Computed values

At the LDA level, wurtzite ZnS (P63mc) (+2.4% uniaxial strain along [11-20]) shows an energy relative to the unstrained cell of 3.139 meV/atom and a uniaxial stress, positive in tension of 2.163 GPa.
According to r²SCAN+D3(BJ), zinc-blende boron phosphide (-2.4% biaxial strain in the (111) plane) has an energy relative to the unstrained cell of 21.67 meV/atom and a mean in-plane stress, positive in tension of -12.56 GPa.
According to PET-OMAD-S (machine-learned potential), SnHfSiGeO₇ (P1, no. 1) (-2.4% uniaxial strain along [001]) has an energy relative to the unstrained cell of 2.158 meV/atom and a uniaxial stress, positive in tension of -2.180 GPa.
According to r²SCAN, wurtzite zinc(II) oxide (P6₃mc, no. 186) (+1.6% biaxial strain in the (11-20) plane) has an energy relative to the unstrained cell of 3.909 meV/atom and a mean in-plane stress, positive in tension of 3.196 GPa.
According to rVV10, PbO (lead monoxide) (I4/m, no. 87) (+2.4% shear strain between [100] and [001]) has an energy relative to the unstrained cell of 0.241 meV/atom and a shear stress of 0.139 GPa.
At the GGA-PBEsol level, Al₃PAs₂ (P6₃mc, no. 186) (-2% uniaxial strain along [1-100]) shows an energy relative to the unstrained cell of 3.112 meV/atom and a uniaxial stress, positive in tension of -2.200 GPa.
According to r²SCAN+rVV10, BSe (boron monoselenide) (R-3m, no. 166) (+2% biaxial strain in the (0001) plane, other dimensions held) has an energy relative to the unstrained cell of 11.06 meV/atom and a mean in-plane stress, positive in tension of 5.296 GPa.
According to PET-OMat-S (machine-learned potential), hexagonal zirconium monoxide (P-62m, no. 189) (+1.8% shear strain between [0001] and [1-100]) has an energy relative to the unstrained cell of 2.049 meV/atom and a shear stress of 2.689 GPa.